Q: What does transition-state theory on rev-vdW-DF2//r2SCAN+rVV10 (no better than guessing on published processes) give for the initial uptake of HfCl4 after the inhibitor benzaldehyde (100 Pa; a layer with a one-molecule gap in each cell wherever it stays) on bare W(110) versus amorphous SiO2 with 4.1 OH per nm² (precursor at 10 Pa) (remark: this method missed its lab check on sticking probabilities; first steps on ideal surfaces, not a film's selectivity; one patch of a glass that a learned potential made; the slab has a lower form; this approach missed its lab check on selectivity; uptake on W(110) may be too high)?
A: The log10 of the uptake rate ratio of W(110) to SiO2 at 150 °C is 0.1, the log10 of the uptake rate ratio of W(110) to SiO2 at 250 °C is 0.4 and the log10 of the uptake rate ratio of W(110) to SiO2 at 350 °C is 1.0.